DFT results

Ca2Pt3AlSi4 (space group C222), palladium atom occupying a platinum lattice site (Pd_Pt) (4-fold site), 1 in 9 by DFT-HSE06 => substitution energy E_sub 0.35 eV
Cs2KCdF6 (space group C2/m), neutral K-on-Cs antisite, 30-atom cell, from the pure elements by PET-OMAD-S (machine-learned potential) => E_form 0.25 eV
Ag6Al (space group R-3), neutral aluminum vacancy defect (Vac_Al), 28-atom cell by HISS => electronic density of states near the Fermi level (within about 0.4 eV) 0.241 states/eV per atom
RuRh2NiAl4 (space group P4mm), (110) face, 10.5 Å film by DFT-HSE06 (remark: doubtful: it includes the strain energy of another functional's geometry) => surface formation energy 2.16 J/m^2
ScV2B6 (space group P6/mmm), niobium atom occupying a vanadium lattice site (Nb_V), 1 in 12 by SevenNet-0 (machine-learned potential) => substitution energy E_sub -0.29 eV
La2Au3Zn6 (space group P31m) by WC => electronic density of states near the Fermi level (within about 0.4 eV) 0.593 states/eV per atom
Cr3CoTe8 (space group C2/m), atomically thin sheet, 1 layer by r2SCAN+rVV10 => cleavage energy Ecl 0.48 J/m^2
TiNb3C2As2 (space group P3m1) by DFT-r2SCAN => electronic density of states near the Fermi level (within about 0.2 eV) 0.268 states/eV per atom
Sr2RhZn (space group R3m), neutral zinc vacancy defect (Vac_Zn), 28-atom cell, from the pure elements by MS-B86bl (remark: doubtful: it includes the strain energy of another functional's geometry) => E_form 1.46 eV
Ca3AuSn3Ge2 (space group P31m), neutral Ge vacancy, 27-atom cell by DFT-HSE06 => electronic density of states near the Fermi level (within about 0.4 eV) 0.314 states/eV per atom
Cd4HgSeTe4 (space group Imm2), (100) face, 9.1 Å film by PET-MAD-S 1.6+D3(BJ) (machine-learned potential) => surface formation energy 0.36 J/m^2
L10 MnPd (space group P4/mmm) by r2SCAN+rVV10 => electronic density of states near the Fermi level (within about 0.4 eV) 0.324 states/eV per atom, maximum atom-resolved spin moment 4.245 μ_B; vs measured: MnPd (CuAuI type, P4/mmm): ordered moment = 4.4 μB (for Mn, 298 K, neutron diffraction)
MnCo4Ge6 (space group I-42m) by PET-OMat-S (machine-learned potential) => Hill shear modulus 65.40 GPa, E_Hill 170.4 GPa, elastic stiffness c11 237.8 GPa, elastic stiffness c12 84.71 GPa, elastic stiffness c13 99.42 GPa, elastic stiffness c33 253.9 GPa
hexagonal InGaO3 (space group P6_3/mmc), phosphorus atom occupying an indium lattice site (P_In), 1 in 8 by DFT-r2SCAN => unit-cell parameter a 3.325 Å, c-axis length 12.12 Å, average nearest-neighbor distance at the 6-coordinate dopant site 2.242 Å, relative change in mean atomic volume 0.578 %
NbCo4Ni (space group F-43m) by DFT-r2SCAN => electronic density of states near the Fermi level (within about 0.4 eV) 1.069 states/eV per atom, degree of spin polarisation around EF -58.85 %, maximum atom-resolved spin moment 1.768 μ_B
MgCo2P2 (space group Fmmm) by DFT-r2SCAN => θD^el 558.5 K